Mg-Au-Al compound Mg4Au5Al in P4/mmm, #123, (110) slab, t_film = 9.2 Å; PBEsol; surface energy 0.93 J m⁻²
barium gallium tin arsenide Ba2GaSnAs in P21/m, #11, (100) slab, t_film = 22.6 Å; HSE06; IP 3.05 eV
Ca-Mg compound Ca5Mg in P-6m2, #187, (11-20) slab, t_film = 7.6 Å; HSE06; computed Eg 0.00 eV
VIrGa in P-62m, (10-10) surface, 6.2 Å film; HISS; DOS spin polarization near EF -17.83 %; highest spin moment of any atom 2.415 Bohr magnetons
potassium gold cobalt oxide K2AuCoO4 in Pm, #6; r²SCAN+rVV10; highest spin moment of any atom 1.622 Bohr magnetons
Pt2VSSe5, free-standing 2D crystal; GAM; highest spin moment of any atom 1.453 Bohr magnetons
magnesium aluminum selenide MgAl2Se4, Ge-for-Al substitution (GeAl) in a sheet, 1 out of 8; LDA (remark: doubtful); electron work function 4.78 eV
Ti2Ru5Al3 in P-1, Fe substituting for Al (site 1 of 2), 1 in 9; PET-OMat-S (machine-learned potential); substitutional energy 1.57 eV
scandium germanide ScGe3 in Cmcm, #63, neutral B interstitial (B_i), Sc-rich limit, 32-atom supercell; HSE06 (remark: doubtful: it includes the strain energy of another functional's geometry); E_form 1.42 eV
strontium niobium oxide Sr5Nb4O15 in P-3m1, #164; PBEsol; formation energy -3.05 eV per atom
Nb-V-W compound Nb5VW4 in P4/mmm, #123; r²SCAN+SOC; computed Eg 0.00 eV
La5CS4 in I4/m, #87; PBEsol; formation energy -1.81 eV per atom
Li4Cs4SeS3 in Cm, #8; r2SCAN; computed Eg 2.60 eV
Au-Ag-Al compound Au5Ag4Al in P4/mmm, #123, Pb-for-Al substitution (PbAl), 1 out of 4; r2SCAN; average DOS within approximately ±0.4 eV of the Fermi level 0.258 states/eV per atom
vanadium hafnium niobium carbide VHfNbC3 in P3m1, #156, (11-20) slab, t_film = 6.2 Å; r2SCAN; surface energy 3.26 J m⁻²
IrF4 in Fdd2; HSE06; highest spin moment of any atom 0.567 Bohr magnetons
yttrium scandium gallium nitride YSc5Ga2N8 in Cm, #8, Si-for-Ga substitution (SiGa) (6-fold site), 1 out of 6; HSE06; computed widest gap in the density of states around EF 1.588 eV; computed HOMO-LUMO energy gap ΔEHL 0.000 eV
orthorhombic InYO3, (001) slab, t_film = 10.9 Å; SG4; computed direct band gap 2.010 eV
zinc-blende MgS, neutral S interstitial (S_i), Mg-rich limit, 54-atom supercell; r²SCAN+D3(BJ) (remark: doubtful: it includes the strain energy of another functional's geometry); E_form 4.86 eV
Ni-Al compound NiAl4 in I4/mmm, #139, neutral Ni vacancy defect (VNi), Al-rich limit, 45-atom supercell; r2SCAN; E_form 0.13 eV
GaSc2N3 in Imm2; B1WC; computed Eg 3.87 eV
silver titanium fluoride Ag3TiF7 in R3m, #160, Sb-for-Ti substitution (SbTi), 1 out of 4; HSE06 (remark: doubtful: it includes the strain energy of another functional's geometry); substitutional energy 6.99 eV
Ag-In compound Ag2In, thin (101)-oriented layer, thickness ≈ 8 Å, indexed as {610} in the underlying cubic cell, Au substituted for the outermost In; PBEsol; average DOS within approximately ±0.2 eV of the Fermi level 0.322 states/eV per atom
cubic Zn3N2; MS0; computed HOMO-LUMO energy gap ΔEHL 0.000 eV